Simulation summary

Formula, System, Functional, Remark, Bader charge on Si at the site of attack [e], Bader charge of the molecule's attacking hydrogen [e]
"hydrogenated amorphous silicon carbonitride (a-SiCN:H, 39 at.% H, Si₃₆N₂₂C₂₈H₅₄ cell)", "reaction Si-H + H2 → Si-H + H2 of one molecule with one Si-H bond, at one 1.48 Å bond picked as typical, with the attacked Si bonded to 1 H, 1 N and 2 C, and the leaving H to 1 Si, in the product", r2SCAN+rVV10, the glass is a bond-switching model, 2.81, -0.67